| crystal | symmetry | system | functional | remark | result |
|---|---|---|---|---|---|
| Ru(10-15) with adsorbed CH3CHCH2 | - | - | RPBE//rev-vdW-DF2 | the same calculation in rev-vdW-DF2 missed its lab check | adsorption energy (negative if bound) -0.93 eV; formation energy (against CH4(g) and H2(g)) 2.10 eV |
| Ta(NtBu)(NEt2)3 adsorbed on bare Ir(111) | - | coverage 0.63 × 10¹⁴ cm⁻², molecular state | r2SCAN+rVV10 | - | deformation energy of the surface 0.83 eV; deformation energy of the adsorbate 5.52 eV; interaction energy of the deformed adsorbate and surface -9.60 eV; nonlocal dispersion term of the adsorption energy -2.22 eV |
| an isolated pair of neutral Se and Pd atoms | - | lowest electronic state found, head-on collision, by centre-of-mass energy | scalar-relativistic MP2 | not checked against measurements | distance of closest approach (at 1000 eV) 0.640 Å; distance of closest approach (at 3000 eV) 0.4609 Å |
| one H substituting for O in amorphous In-Ga-Zn oxide (In:Ga:Zn = 4:2:3) | - | EF − E_CBM = 0, vs. ½O2 and ½H2 | HISS | a learned potential made the glass; not checked against measurements | standard deviation over sites of the formation energy (charge +1) 0.33 eV |
| gas-phase abstraction Ru(cymene)(chd) + OH → Ru(cyclo[C(C(CH3)2)CHCHC(CH3)CHCH])(chd) + H2O | - | chd: 1,3-cyclohexadiene, cymene: p-cymene | ωB97X-D3(BJ) | - | C-H distance (reacting bond in the first reactant) 1.10 Å; C-H Mayer bond order (reacting bond in the first reactant) 0.92; Hirshfeld charge on the Ru in the first reactant 0.32 e; Hirshfeld charge on the C at the reaction site in the first reactant -0.03 e |
| gaseous CrO2(OH)⁻ | - | anion of: hydroxodioxochromium | ωB97M-V//ωB97X-D3(BJ) | - | ground-state spin multiplicity 3 |
| alpha-quartz SiO2 | P3221 | P on Si's site next to interstitial O, charge -1, atom: Si with 5 O at 1.67 to 1.84 Å and 1 P at 2.61 Å, 1.8 Å from the defect | PBEsol ΔSCF on r2SCAN geometries | such values missed their lab check; the frozen core may make Si's shifts 10 to 20% too large | core-level Si 2p binding-energy shift (relative to the perfect crystal) -1.49 eV |
| a-HfO2 slab with 6.7 surface OH per nm² | - | reaction [C4H9S]* + HfCp2Me2 → Me* + [C4H9S]Hf(C5H5)2Me (HfCp2Me2 = bis(cyclopentadienyl)dimethylhafnium) at a full inhibitor layer of butanethiol (bound by BuSH + OH* → C4H9S* + H2O; 3.3 per nm²), 1.19 nm² surface unit cell, gas-phase pressure of 10 Pa | transition-state theory on HSE06-D3(BJ)//r2SCAN+rVV10 | not checked against measurements; an unconfirmed saddle; one patch of a glass that a learned potential made; the separated products may be too high; with estimated vibrations | log10 of the net rate per site in s⁻¹, ignoring competing reactions (150 °C) -9.7; log10 of the net rate per site in s⁻¹, ignoring competing reactions (250 °C) -8.4; log10 of the net rate per site in s⁻¹, ignoring competing reactions (350 °C) -7.5 |
| reaction 7/2 [AlH(CH3)2]2(g) + 1/3 [CuI]3(g) → CuAl2(s) + 4 Al(CH3)3(g) + Al(CH3)2I(g) + 7/2 H2(g) | - | - | optB88-vdW//rev-vdW-DF2 | this method missed its lab check, putting depositions too far uphill | electronic reaction energy 1.24 eV; reaction free energy with each gas at 1 bar (200 °C) -2.14 eV; reaction free energy with each gas at 1 bar (300 °C) -2.78 eV; reaction free energy with each gas at 1 bar (400 °C) -3.43 eV |
| a-InGaZnO (In:Ga:Zn = 1:3:6) | - | 11 O atoms (those within 4 Å of the defect) at an O vacancy holding one H (charge +1; as H on metal; the missing O was bonded to 1 Ga and 3 Zn; nearest metals Ga at 1.7 Å, Zn at 2.1 Å, Zn at 2.4 Å, Zn at 2.8 Å and Zn at 3.3 Å) | r2SCAN | not checked against measurements; a learned potential made the glass; without the cell's charged background, about 0.2 eV higher per unit of positive charge | mean initial-state O 1s binding-energy shift (relative to the same atoms without the defect) 0.15 eV |
| the reaction CH2C* → CHC* + H* on Rh(111) precovered with 6.0 CO per nm² | - | 1.01 nm² cell | optB88-vdW//rev-vdW-DF2 | the same calculation in rev-vdW-DF2 missed its lab check on clean surfaces' barriers | activation barrier from the adsorbed reactant 1.43 eV; reverse activation barrier from the separately adsorbed products 0.75 eV; energy of the transition state less that on the clean surface, both relative to the gas 0.06 eV |
| amorphous MoO3 with 4.1 OH per nm² (a model of molybdenum's native oxide) | - | reaction Ru(tmm)(CO)3 → Ru(tmm)(CO)2* + CO (Ru(tmm)(CO)3 = tricarbonyl(trimethylenemethane)ruthenium) at a full inhibitor layer of acetic acid (bound by AcOH + OH* → C2H3O2* + H2O; 4.1 per nm²), 1.46 nm² cell, gas at 10 Pa | transition-state theory on r2SCAN+rVV10 | not checked against measurements; a structure isn't fully relaxed; one patch of a glass that a learned potential made; the reference layer relaxed to a lower form; with estimated vibrations | Arrhenius activation energy of desorption of the gaseous product (250 °C) 0.17 eV; log10 of the prefactor of desorption of the gaseous product in s⁻¹ (250 °C) 13.9; log10 of the rate constant of desorption of the gaseous product in s⁻¹ (250 °C) 12.3 |
| Pca2_1 Hf0.5Zr0.5O2 (101) slab in vacuum (6 cation layers) | - | P ∥ c, alternating Hf/Zr planes, 3 H2O(ads) per face and 1 H⁺ moved (P+ face → P− face) per 37 Å² | HSE06 on r2SCAN+rVV10 geometries | not checked against measurements | surface energy (mean of both faces, relative to the crystal and free H2O at 0 K) 0.0 J/m2; energy relative to the bulk monoclinic (P21/c) phase and free H2O at 0 K 51.9 meV per cation; energy of the crystal that it was cut from relative to the bulk monoclinic (P21/c) phase 66.5 meV per cation; energy change from the bare film (per cell, taking up H2O, negative if favorable) -7.996 eV |
| clean Cu(100) | - | ordered monolayer of the alkyne C14H26 (R-C≡CH → RCC* + ½ H2, R = dodecyl), surface density 3.94 molecules per nm², 1 in each cell | rev-vdW-DF2 | not checked against measurements | reaction energy per molecule (from the uncoated surface and the gas, negative if favourable) -2.03 eV; reaction energy per area (from the uncoated surface and the gas, negative if favourable) -8.0 eV/nm²; work function of the uncoated surface 4.84 eV |
| reaction PtS2(g) → PtS(g) + S(g) | - | - | PBE0-D3(BJ)//ωB97X-D3(BJ) | not checked against measurements | bond dissociation energy at 0 K 3.46 eV |
| gaseous Sn(SH) | - | name: (sulfanyl)tin | r2SCAN-D4//ωB97X-D3(BJ) | not checked against measurements | vertical ionization energy 7.14 eV; adiabatic ionization energy 7.12 eV; vertical electron affinity 1.09 eV; adiabatic electron affinity 1.24 eV; anion vertical detachment energy 1.29 eV |
| transition state for the gas-phase protolysis reaction Ir(CH2CHCH2)(CO)3 + HI → IrI(CO)3 + CH3CHCH2 | - | singlet reaction channel | ωB97X-D3(BJ) | - | H-C distance (forming bond) 1.72 Å; H-C Mayer bond order (forming bond) 0.21 |
| brookite TiO2 with 2 Dy for Ti and 1 O vacancy in 8 formula units | - | lowest arrangement found, stress-free | PBEsol | the same calculation in r2SCAN+rVV10 missed its lab check; the brookite cell is probably only metastable; the brookite cell is partly reconstructed; these methods wrongly put other TiO2 phases below rutile; the brookite cell's phonons weren't tested | energy relative to the rutile phase -122.6 meV per formula unit |
| Re (rhenium) | P63/mmc | slip by 1/3[-12-10] on the (10-11) plane | RPBE on r2SCAN geometries | not checked against measurements | unstable stacking fault energy (relaxed only along the normal) 1643 mJ/m² |
| the aqueous cleavage of the Si-O bond of Si(OH)2-O in the ring Si(OH)2O(Si(OH)2O)3 (a cluster model of SiO2) by OH⁻ | - | 3 further explicit waters, etchant at 1 mol/L, associative path | LC-ωPBE-D3(BJ)/SMD//B3LYP-D4 | this method missed its lab check | Gibbs energy barrier at 25 °C (largest rise from the reactants or any minimum reached first) 56.4 kJ/mol; log10 of the Eyring rate per bond in s⁻¹ (25 °C, 1 mol/L of etchant) 2.9 |
| (100) 180° domain wall in tetragonal PbTiO3 | - | - | HSE06 on r2SCAN+rVV10 geometries | not checked against measurements | theoretical band gap (of a single domain, on the supercell's k-mesh) 2.9 eV; theoretical band gap (with the walls, on the supercell's k-mesh) 2.9 eV; valence band edge relative to a single domain's -0.04 eV; conduction band edge relative to a single domain's -0.05 eV |
| cubic boron arsenide | - | phosphorus on the boron site, chemical potentials referenced to the elemental phases | rev-vdW-DF2 with HSE06 band edges | not checked against measurements | formation energy with Fermi level in mid gap 3.31 eV; most stable charge with Fermi level in mid gap 1 e |
| gas-phase ion-pair formation e⁻ + SnCl4(NHMe2) → SnCl3(NHMe2)⁺ + Cl⁻ + e⁻ | - | - | B2GP-PLYP-D3(BJ)//ωB97X-D3(BJ) | not checked against measurements | thermochemical threshold energy at 0 K 6.48 eV |
| Σ87 (11 -7 2)[11-2] symmetric tilt grain boundary in bcc W | - | - | PBEsol | the same calculation in r2SCAN missed its lab check | grain boundary energy 2.782 J/m² |